Calculated properties

Formula, Symmetry, Functional, λ with SOC
WZnAl2, I4/mmm, "linear response in PBEsol, with spin-orbit coupling", 0.070
Nb2Te, P4/nmm, "linear response in PBEsol, with spin-orbit coupling", 0.99
Ta2WOs, Fm-3m, "linear response in PBEsol, with spin-orbit coupling", 0.17
La2BiO2, I4/mmm, "linear response in PBEsol, with spin-orbit coupling", 0.47